Computed values

r²SCAN run on Ba2LaAcO4I2 (space group Amm2, #38) finished: elastic Debye temperature = 194.6 K
GGA-PBEsol run on NbCoNiAl (space group F-43m) finished: elastic Debye temperature = 361.8 K
GGA-PBEsol run on CrIr3 (space group Pmmn, #59) finished: elastic Debye temperature = 449.3 K
GGA-PBEsol run on ordered Mg0.2Zn0.8S0.8Te0.2 (space group R3m, #160) finished: elastic Debye temperature = 305.1 K
GGA-PBEsol run on Y2MnAsO8 (space group I-4m2, #119) finished: elastic Debye temperature = 476.9 K
vdW-DF-cx run on CuAgZnSnS4 (space group I-4, #82) finished: elastic Debye temperature = 241.2 K
PET-MAD-S 1.6 (machine-learned potential) run on Ca6SnSiNF (space group F-43m, #216) finished: elastic Debye temperature = 421.4 K
GGA-PBEsol run on Mn3Si4 (space group I4/mmm, #139) finished: elastic Debye temperature = 632.2 K, spin polarisation near the Fermi level = -31.55 %
MACE-MPA-0 (machine-learned potential) run on TaMoRuRh5 (space group Amm2) finished: elastic Debye temperature = 449.7 K
r²SCAN run on ZrO2 (space group Pbcn, #60) finished: elastic Debye temperature = 487.6 K
GGA-PBEsol run on Pd4Cu3Sn2 (space group C2/m, #12) finished: elastic Debye temperature = 292.7 K
GGA-PBEsol run on Sc2GeSe (space group P4/mmm, #123) finished: elastic Debye temperature = 372.9 K
GGA-PBEsol run on RbK2Br3 (space group P1) finished: elastic Debye temperature = 151.4 K
r²SCAN run on BaSr5ZrO8 (space group Immm, #71) finished: elastic Debye temperature = 423.3 K
GGA-PBEsol run on Zr2PtSi2Ge (space group Pmn2_1, #31) finished: elastic Debye temperature = 370.1 K
PET-OMat-S (machine-learned potential) run on Pd3PtZnCd (space group I4/mmm) finished: elastic Debye temperature = 255.4 K